Computed values

| formula | space group | case | method | result |
|---|---|---|---|---|
| Ga2V | Fddd | - | PBEsol | density of electronic states g(E) within roughly 0.4 eV on either side of the Fermi level 0.782 states/eV per atom |
| alpha-ThSi2-type LaSi2 | - | - | rVV10+SOC | density of electronic states g(E) within roughly 0.4 eV on either side of the Fermi level 0.529 states/eV per atom |
| Pd2Co | Immm | +−+− spin arrangement | BEEF-vdW | density of electronic states g(E) within roughly 0.4 eV on either side of the Fermi level 1.389 states/eV per atom; largest local spin magnetic moment μ_spin 2.058 μB |
| In8Rh4Pd2SrBa | P2/m | - | r2SCAN | density of electronic states g(E) within roughly 0.4 eV on either side of the Fermi level 0.489 states/eV per atom |